Simulation summary

Pt8La3Ca [R3m], neutral Pt monovacancy (V_Pt) (site 2 of 4), 48-atom cell by rev-vdW-DF2 → density of states within about 0.4 eV of the Fermi level 0.538 states/eV per atom
Cd6Se5Te [P31m] by PET-OMAD-S (machine-learned potential) → elastic constant C44 12.10 GPa, Poisson's ratio (Hill average) 0.370, longitudinal speed of sound in a polycrystal 3.431 km/s, transverse speed of sound in a polycrystal 1.560 km/s, elastic Debye temperature 170.3 K
PbZnCa, (10-10)-oriented slab, about 12 Å thick, with In for the outermost Zn by PBEsol → density of states within about 0.2 eV of the Fermi level 0.522 states/eV per atom
MgLa2GeO6 [R-3], Cu substituting for Mg, 1 in 4 by SevenNet-0 (machine-learned potential) → substitution energy 4.7 eV